{"compound": "IrCl(CO)₃* dissociation to Ir(CO)₃* + Cl* on CH₃/Ir(111) with 5.8 CH₃ species/nm²", "system": "in-plane cell area 1.03 nm²", "method": "harmonic transition-state theory on rev-vdW-DF2", "remark": "this method missed its lab check on clean surfaces' barriers; an adsorbed state may be short-lived; no saddle, as the path falls straight to the products; may be too fast, as any rise to the separated fragments isn't counted", "log10(kf/s⁻¹) at 200 °C": 11.4, "log10(kf/s⁻¹) at 300 °C": 11.6, "log10(kf/s⁻¹) at 400 °C": 11.8}
{"compound": "the reaction CH3C(CH)NH2* → CH2C(CH)NH2* + H* on Al/Cu-terminated θ-CuAl2(101)", "method": "harmonic transition-state theory on RPBE//rev-vdW-DF2", "log10(kf/s⁻¹) at 200 °C": 0.4, "log10(kf/s⁻¹) at 300 °C": 2.5, "log10(kf/s⁻¹) at 400 °C": 3.9}
{"compound": "the reaction Al(N(CH3)2)F2* → Al(N(CH3)2)F* + F* on Al/Ru-terminated RuAl(110)", "method": "harmonic transition-state theory on optB88-vdW//rev-vdW-DF2", "remark": "the same calculation in rev-vdW-DF2 missed its lab check on barriers", "log10(kf/s⁻¹) at 200 °C": 5.3, "log10(kf/s⁻¹) at 300 °C": 6.7, "log10(kf/s⁻¹) at 400 °C": 7.8, "log10 of the reverse reaction rate per site in s⁻¹ at unit coverages and 300 °C": 11.5, "base-10 logarithm of the reactive sticking coefficient at 300 °C": 0.0}
{"compound": "the reaction Ni(CH2CHCH2)(Cp)* → Ni(cyclo[CCHCHCHCH])(CH2CHCH2)* + H* on Al/Ni-terminated NiAl(110) precovered with 2.1 CH3CH(CH2)CH3 per nm²", "system": "0.94 nm² cell", "method": "harmonic transition-state theory on r2SCAN+rVV10//rev-vdW-DF2", "remark": "the same calculation in rev-vdW-DF2 missed its lab check on clean surfaces' barriers; may be too fast, as any rise to the separated fragments isn't counted", "log10(kf/s⁻¹) at 200 °C": 4.6, "log10(kf/s⁻¹) at 300 °C": 6.0, "log10(kf/s⁻¹) at 400 °C": 7.0, "log₁₀ of the reaction probability per gas-surface collision at 300 °C, without blocking by the layer": -4.1}